DFT results

hybrid DFT (HSE06) gives Mn_Al in wurtzite aluminium nitride (space group P6₃mc) (charge +1, spin 3/2, about Cs symmetry, nucleus: Al with 4 N at 1.87 to 1.94 Å, 3.11 Å from the atom with the most spin, mean of 2 alike) (remark: the isotropic part lacks core polarization) a ²⁷Al isotropic hyperfine coupling constant of 6.43 MHz and a ²⁷Al anisotropic hyperfine constant b (A∥ = a + 2b) of 0.91 MHz.